monoclinic PbCO₂Cl (C2/m), +1% biaxial strain parallel to (010) by SOGGA → average electronic part of the relative permittivity 4.583, directionally averaged long-wavelength refractive index 2.141
CdSe (R3m), on the lattice of CdS by DFT (PBEsol) (remark: doubtful) → average electronic part of the relative permittivity 7.482, directionally averaged long-wavelength refractive index 2.735; vs lab value: unstrained CdSe (P63mc): electronic permittivity 6.4, refractive index 2.56 (low-intensity index)
rhombohedral CdSiO₃ (R3̄) by AK13 → average electronic part of the relative permittivity 3.572, directionally averaged long-wavelength refractive index 1.890, Δn (ne − no) 0.102; vs lab value: CdSiO3 (orthorhombic): refractive index 1.739 (at 589 nm, single value listed)
rhombohedral mercury lead chloride HgPbCl₆ (R3̄), at the lattice parameters of HgSnCl₆ by DFT (PBEsol) (remark: doubtful) → average electronic part of the relative permittivity 6.535, directionally averaged long-wavelength refractive index 2.556
triclinic Be₂Al₂Si₂P₅N (P1), -1.2% [100] uniaxial strain by DFT (PBEsol) (remark: doubtful) → average electronic part of the relative permittivity 10.04, directionally averaged long-wavelength refractive index 3.169
monoclinic LaCN₂F (P2₁/m) by DFT (r2SCAN) → average electronic part of the relative permittivity 4.021, directionally averaged long-wavelength refractive index 2.005
monoclinic ordered Sn₀.₅Ge₂.₅N₄ (Pm) by r2SCAN+D3(BJ)-ATM → average electronic part of the relative permittivity 5.001, directionally averaged long-wavelength refractive index 2.236
orthorhombic Ba₄AsCl₅ (Immm) by DFT (PBEsol) → average electronic part of the relative permittivity 3.957, directionally averaged long-wavelength refractive index 1.989